DFT results

| Compound | Space group | System | Theory | Result |
|---|---|---|---|---|
| TiAs | P213 | (001) surface, 5.0 Å film | HSE | density of states N(E) averaged over approximately E$_F$ ± 0.4 eV 0.461 states/eV per atom |
| Ti2TaNbC4 | I4/mmm | P substituting for C (next to 2 Nb, 2 Ta and 2 Ti), 1 in 16 | r²SCAN | density of states N(E) averaged over approximately E$_F$ ± 0.4 eV 0.281 states/eV per atom |
| C5 Nb2 Ta4 | No. 12 | - | HSE | density of states N(E) averaged over approximately E$_F$ ± 0.4 eV 0.283 states/eV per atom |
| Al2 Ni2 Si2 Ta1 Ti1 | No. 25 | - | GGA-PBEsol | density of states N(E) averaged over approximately E$_F$ ± 0.4 eV 0.694 states/eV per atom; G$_{Hill}$ 68.58 GPa; VRH Young's modulus 179.1 GPa; highest zone-center phonon frequency of the computed cell 413.4 cm⁻¹; ν$_{VRH}$ 0.306; isotropic aggregate V$_P$ 5.929 km s⁻¹ |
| CuNiIrS4 | Imma | - | SG4 | density of states N(E) averaged over approximately E$_F$ ± 0.4 eV 0.513 states/eV per atom |
| Ca4 Ir4 La1 Y3 Zn4 | No. 5 | - | optB88-vdW | density of states N(E) averaged over approximately E$_F$ ± 0.4 eV 0.634 states/eV per atom |
| O2 S3 Se1 Te2 Zn8 | No. 25 | - | GGA-PBEsol | density of states N(E) averaged over approximately E$_F$ ± 0.4 eV 0.120 states/eV per atom |
| As1 P2 Se1 Y4 | No. 10 | S$_{Se}$, 1 in every 4 substituted | r2SCAN+SOC | density of states N(E) averaged over approximately E$_F$ ± 0.4 eV 0.222 states/eV per atom |
| As2 Ga6 N3 Sb1 | No. 8 | - | GGA-PBEsol | density of states N(E) averaged over approximately E$_F$ ± 0.4 eV 0.118 states/eV per atom |
| Mo2VSe5Te | Cm | - | rev-vdW-DF2 | density of states N(E) averaged over approximately E$_F$ ± 0.4 eV 0.417 states/eV per atom; spin polarisation near the Fermi level -7.11 %; maximum atom-resolved spin moment 0.415 Bohr magnetons |
| Mo1 Nb2 V1 | No. 216 | - | HSE | density of states N(E) averaged over approximately E$_F$ ± 0.4 eV 0.940 states/eV per atom |
| F2 Li1 Mn3 S4 | No. 164 | Sn$_{Mn}$ (next to 3 F and 3 S), 1 in every 9 substituted | rVV10 | density of states N(E) averaged over approximately E$_F$ ± 0.4 eV 0.282 states/eV per atom; spin polarisation near the Fermi level 8.28 %; net spin magnetisation per cell 32.39 Bohr magnetons; maximum atom-resolved spin moment 4.277 Bohr magnetons |